At the r²SCAN-L level, CdBi2Te2Se2 (C2) shows a conduction-band effective mass of 0.20 m_0.